Computed values

rev-vdW-DF2//r2SCAN+rVV10 run on Ag(100) surface carrying 24.1 adsorbed oxygen atoms per nm², with no termination before adsorption, reaction O(g) → O(surface), 1.33 nm² slab cell (remark: r2SCAN+rVV10 missed its lab check; a rebuilt layer, which a real surface needn't reach; the slab may be too thin) finished: cumulative average reaction energy up to this coverage, starting from zero = -3.48 eV
rev-vdW-DF2//r2SCAN+rVV10 run on 4H polytype SiC(11-20), adsorbed I coverage 3.7 nm⁻² on the initially clean surface, reaction I(g) → I(surface), 1.07 nm² slab cell (remark: r2SCAN+rVV10 missed its lab check on metals) finished: cumulative average reaction energy up to this coverage, starting from zero = -2.61 eV
rev-vdW-DF2//r2SCAN+rVV10 run on Rh(111) surface carrying 4.0 adsorbed nitrogen atoms per nm², with no termination before adsorption, reaction N(g) → N(surface), 0.75 nm² slab cell (remark: r2SCAN+rVV10 missed its lab check; its electronic state is in doubt; r2SCAN+rVV10's magnetism here may be an artefact) finished: cumulative average reaction energy up to this coverage, starting from zero = -5.55 eV